Simulation summary

PBEsol ΔSCF on HSE06 geometries gives a Zr atom (bonded to 6 O at 1.96 to 2.24 Å; 2.5 Å from the defect's centre; 0.7 Å into the amorphous ZrO2 from the interface) at an O vacancy (charge +2; 0.9 Å into the amorphous Al2O3 from the interface) in a stack of all-amorphous ZrO2-on-Al2O3 stack (remark: atoms' shifts narrowly missed their lab check; one small model of the interface; includes a wider rearrangement of the stack; atoms move off their sites) a Zr 3d BE shift (reference: mean peak position inside the amorphous ZrO2, defect absent) of 0.25 eV, a Zr 3d ΔBE (initial-state part, ref. mean BE inside a-ZrO2 without the defect) of 0.12 eV and a final-state shift ΔEFS(Zr 3d) vs. the mean line inside a-ZrO2 without the defect of 0.13 eV.
PBEsol ΔSCF on HSE06 geometries gives a Zr atom (bonded to 6 O at 1.99 to 2.47 Å; 2.3 Å from the defect's centre; 1.5 Å into the orthorhombic Hf0.5Zr0.5O2 from the interface) at an O vacancy (charge +2; 0.4 Å into the orthorhombic Hf0.5Zr0.5O2 from the interface) in a stack of amorphous SiO2 with an orthorhombic Hf0.5Zr0.5O2(100) overlayer (remark: atoms' shifts narrowly missed their lab check; one small model of the interface; the alloy is an ordered stand-in) a Zr 3d XPS shift relative to the mean line of pristine orthorhombic Hf0.5Zr0.5O2 of 0.78 eV, an initial-state component of the Zr 3d BE shift with respect to the mean line in undefected orthorhombic Hf0.5Zr0.5O2 of 0.73 eV and a final-state (screening) component of the Zr 3d binding-energy shift with respect to the mean peak position inside the orthorhombic Hf0.5Zr0.5O2 without the defect of 0.05 eV.